{"formula": "In₂K₃CsCl₆", "sg": "C2/m, No. 12", "xc": "r²SCAN with spin–orbit coupling", "VB spin splitting [meV]": 0.00, "VB spin-splitting coefficient α [eV Å]": 0.00, "SOC-induced conduction-band spin splitting [meV]": 0.00, "spin-splitting parameter α of the conduction band [eV Å]": 0.00}